Formula & Symmetry & Theory & Result \\
\hline
Zn3Au3Pt10 & P4/mmm, no. 123 & r2SCAN & formation energy from the elements -0.26 eV per atom \\
Sc2GeTe & Cmcm, no. 63 & r2SCAN & density 5.40 g/cm^3; ΔE vs. competing phases 93 meV per atom; cohesive energy of the solid 4.66 eV per atom; D(EF) 0.43 per eV per atom \\
Al3MgB3O10 & P-1, no. 2 & HSE06 & theoretical E_gap 8.40 eV \\
Mo2ThO8 & P21/c, no. 14 & r2SCAN & modulus of rigidity (G) 22 GPa; elastic modulus 57 GPa \\
pyrite-type ZnO2 & - & HSE06 with spin-orbit coupling where it matters, over all directions & average electron effective mass 1.86 mₑ \\
ordered ZrGe0.5Si0.5Te & P-4m2, no. 115 & PBEsol & mean atomic volume 21.0 A^3/atom \\
ordered Ta4Se0.5S0.5 & P21/m, no. 11 & r2SCAN & net magnetic moment μ 0.00 μB/atom \\
AuPd2Zr6 & I4/mmm, no. 139 & r2SCAN & net magnetic moment μ 0.00 μB/atom \\
TeS & P3221, no. 154 & HSE06+D3 & net magnetic moment μ 0.00 μB/atom \\
Rh6Y2Si & Fm-3m, no. 225 & r2SCAN & modulus of rigidity (G) 54 GPa; elastic modulus 146 GPa \\
SiC3 & I-42d, no. 122 & HSE06 & theoretical E_gap 2.33 eV \\
NbTiHf4Mg2N8 & I4/mmm, no. 139 & r2SCAN & net magnetic moment μ 0.00 μB/atom \\